DFT results

According to detailed balance with unit sticking on optB88-vdW//rev-vdW-DF2, SiBr3CH3 adsorbed on Si-terminated TiSi(210) (axes b < c < a) (remark: the same calculation in rev-vdW-DF2 missed its lab check on binding energies) has a log10 of the rate constant for desorption in s⁻¹ at 200 °C of 8.1, a log10 of the rate constant for desorption in s⁻¹ at 300 °C of 9.5 and a log10 of the rate constant for desorption in s⁻¹ at 400 °C of 10.5.

At the DFT (r2SCAN) level, Oᵢ in rutile SnO₂ (charge state 0, C2 symmetry) shows an oxygen–oxygen bond distance in the defect centre of 1.494 Å and a total spin magnetic moment of 0 Bohr magnetons.